Q: What does DFT-r2SCAN give for Ca2ZnSn2 [C2/m]?
A: The plasma energy ħω_p is 1.74 eV, the RMS Fermi velocity is 3.80 ×10⁵ m/s, the electrical resistivity times electron MFP is 70.8 ×10⁻¹⁶ Ω m², the min. plasma freq. is 1.42 eV, the maximum plasma frequency is 2.05 eV and the figure of merit ρλ along the optimal transport axis is 53.6 ×10⁻¹⁶ Ω m².

Q: What does DFT-r2SCAN give for SnAuYb [Imm2]?
A: The plasma energy ħω_p is 2.01 eV, the RMS Fermi velocity is 2.52 ×10⁵ m/s, the electrical resistivity times electron MFP is 35.0 ×10⁻¹⁶ Ω m², the min. plasma freq. is 1.53 eV, the maximum plasma frequency is 2.35 eV and the figure of merit ρλ along the optimal transport axis is 27.0 ×10⁻¹⁶ Ω m².

Q: What does DFT-r2SCAN give for ZnCoLa [C2/m]?
A: The plasma energy ħω_p is 2.03 eV, the RMS Fermi velocity is 2.20 ×10⁵ m/s, the electrical resistivity times electron MFP is 28.2 ×10⁻¹⁶ Ω m², the min. plasma freq. is 1.52 eV, the maximum plasma frequency is 2.32 eV and the figure of merit ρλ along the optimal transport axis is 21.1 ×10⁻¹⁶ Ω m².

Q: What does DFT-r2SCAN give for ZrHfAs2Se2 [Imm2]?
A: The plasma energy ħω_p is 1.41 eV, the RMS Fermi velocity is 3.50 ×10⁵ m/s, the electrical resistivity times electron MFP is 99.3 ×10⁻¹⁶ Ω m², the min. plasma freq. is 0.77 eV, the maximum plasma frequency is 2.15 eV and the figure of merit ρλ along the optimal transport axis is 46.4 ×10⁻¹⁶ Ω m².

Q: What does DFT-r2SCAN give for Au4Ti3Zr [P4mm]?
A: The plasma energy ħω_p is 3.68 eV, the RMS Fermi velocity is 4.19 ×10⁵ m/s, the electrical resistivity times electron MFP is 16.7 ×10⁻¹⁶ Ω m², the min. plasma freq. is 2.97 eV, the maximum plasma frequency is 3.98 eV and the figure of merit ρλ along the optimal transport axis is 14.2 ×10⁻¹⁶ Ω m².

Task: estimate the DFT-r2SCAN result for Sn3Pd4MgCa2 [P-4m2].
Answer: plasma energy ħω_p 4.88 eV, RMS Fermi velocity 6.29 ×10⁵ m/s, electrical resistivity times electron MFP 13.5 ×10⁻¹⁶ Ω m², min. plasma freq. 4.11 eV, maximum plasma frequency 5.22 eV and figure of merit ρλ along the optimal transport axis 11.4 ×10⁻¹⁶ Ω m²

Task: estimate the DFT-r2SCAN result for RhV5Ge2 [P-4m2].
Answer: plasma energy ħω_p 3.52 eV, RMS Fermi velocity 2.86 ×10⁵ m/s, electrical resistivity times electron MFP 12.1 ×10⁻¹⁶ Ω m², min. plasma freq. 3.43 eV, maximum plasma frequency 3.56 eV and figure of merit ρλ along the optimal transport axis 12.1 ×10⁻¹⁶ Ω m²

Task: estimate the DFT-r2SCAN result for Hf3ZrSn2C2 [P3m1].
Answer: plasma energy ħω_p 5.00 eV, RMS Fermi velocity 6.59 ×10⁵ m/s, electrical resistivity times electron MFP 14.6 ×10⁻¹⁶ Ω m², min. plasma freq. 3.24 eV, maximum plasma frequency 5.68 eV and figure of merit ρλ along the optimal transport axis 12.0 ×10⁻¹⁶ Ω m²

Task: estimate the DFT-r2SCAN result for Ta3VFe2 [P4/mmm].
Answer: plasma energy ħω_p 3.13 eV, RMS Fermi velocity 3.11 ×10⁵ m/s, electrical resistivity times electron MFP 17.3 ×10⁻¹⁶ Ω m², min. plasma freq. 1.95 eV, maximum plasma frequency 3.57 eV and figure of merit ρλ along the optimal transport axis 13.0 ×10⁻¹⁶ Ω m²

Q: What does DFT-r2SCAN give for CuPt4Mg2Si3 [P-4m2]?
A: The plasma energy ħω_p is 4.29 eV, the RMS Fermi velocity is 6.34 ×10⁵ m/s, the electrical resistivity times electron MFP is 17.4 ×10⁻¹⁶ Ω m², the min. plasma freq. is 3.37 eV, the maximum plasma frequency is 4.68 eV and the figure of merit ρλ along the optimal transport axis is 14.3 ×10⁻¹⁶ Ω m².

Task: estimate the DFT-r2SCAN result for ZnNi2Si [P4/mmm].
Answer: plasma energy ħω_p 6.41 eV, RMS Fermi velocity 7.14 ×10⁵ m/s, electrical resistivity times electron MFP 8.87 ×10⁻¹⁶ Ω m², min. plasma freq. 5.82 eV, maximum plasma frequency 6.68 eV and figure of merit ρλ along the optimal transport axis 7.88 ×10⁻¹⁶ Ω m²

Q: What does DFT-r2SCAN give for Al2AgPd [P4/mmm]?
A: The plasma energy ħω_p is 7.47 eV, the RMS Fermi velocity is 12.7 ×10⁵ m/s, the electrical resistivity times electron MFP is 11.3 ×10⁻¹⁶ Ω m², the min. plasma freq. is 7.45 eV, the maximum plasma frequency is 7.48 eV and the figure of merit ρλ along the optimal transport axis is 11.1 ×10⁻¹⁶ Ω m².

Q: What does DFT-r2SCAN give for PtRuNbTa [Pmmm]?
A: The plasma energy ħω_p is 7.04 eV, the RMS Fermi velocity is 6.32 ×10⁵ m/s, the electrical resistivity times electron MFP is 6.59 ×10⁻¹⁶ Ω m², the min. plasma freq. is 6.81 eV, the maximum plasma frequency is 7.26 eV and the figure of merit ρλ along the optimal transport axis is 6.38 ×10⁻¹⁶ Ω m².

Q: What does DFT-r2SCAN give for Hf2Zn3In3 [Pmmm]?
A: The plasma energy ħω_p is 5.20 eV, the RMS Fermi velocity is 8.62 ×10⁵ m/s, the electrical resistivity times electron MFP is 16.5 ×10⁻¹⁶ Ω m², the min. plasma freq. is 4.86 eV, the maximum plasma frequency is 5.44 eV and the figure of merit ρλ along the optimal transport axis is 14.5 ×10⁻¹⁶ Ω m².

Q: What does DFT-r2SCAN give for InCu4Ba2Ge3 [P-4m2]?
A: The plasma energy ħω_p is 4.55 eV, the RMS Fermi velocity is 5.92 ×10⁵ m/s, the electrical resistivity times electron MFP is 14.6 ×10⁻¹⁶ Ω m², the min. plasma freq. is 3.58 eV, the maximum plasma frequency is 4.97 eV and the figure of merit ρλ along the optimal transport axis is 12.2 ×10⁻¹⁶ Ω m².

Q: What does DFT-r2SCAN give for Y5As4Se [Immm]?
A: The plasma energy ħω_p is 3.35 eV, the RMS Fermi velocity is 7.62 ×10⁵ m/s, the electrical resistivity times electron MFP is 34.4 ×10⁻¹⁶ Ω m², the min. plasma freq. is 3.01 eV, the maximum plasma frequency is 3.66 eV and the figure of merit ρλ along the optimal transport axis is 28.9 ×10⁻¹⁶ Ω m².